DFT results

According to r2SCAN+rVV10, a neutral Bi atom on Si's site in clean strained Si(001)-(2×1), ε$_∥$ = +3.0% (2.51 nm² surface cell) (remark: this method missed its lab check; a bare dimer is flat rather than buckled in some state; includes a rearrangement of the surface; on this stretched face a flat dimer may be lower; the reference has a trapped carrier, so it depends on that one's depth) has an energy change on moving the atom from the ninth to the fourth layer, beneath a dimer row of -0.62 eV.